Simulation summary

Within optB88-vdW//rev-vdW-DF2, the reaction MoO2(acac)2(g) + 1/3 (CH3)2NNH2(g) → Mo(s) + 1/3 CH3NCH2(g) + 11/3 CH3CHO(g) + 1/3 HCN(g) + 7/3 CO(g) (acac: acetylacetonate) (remark: this method missed its lab check, putting depositions too far uphill) is found to have an electronic reaction energy ΔE_r of 6.55 eV, a Δ_rG at 200 °C, p_i = 1 bar for every gas of 1.77 eV, a Δ_rG at 300 °C, p_i = 1 bar for every gas of 0.88 eV and a Δ_rG at 400 °C, p_i = 1 bar for every gas of 0.00 eV. Within rev-vdW-DF2, the reaction Ru(acac)2(CO)2(g) + 18 O3(g) → Ru(s) + 12 CO2(g) + 7 H2(g) + 18 O2(g) (acac: acetylacetonate) (remark: this method missed its lab check, putting depositions too far uphill) is found to have an electronic reaction energy ΔE_r of -57.89 eV, a Δ_rG at 200 °C, p_i = 1 bar for every gas of -70.45 eV, a Δ_rG at 300 °C, p_i = 1 bar for every gas of -72.84 eV and a Δ_rG at 400 °C, p_i = 1 bar for every gas of -75.21 eV.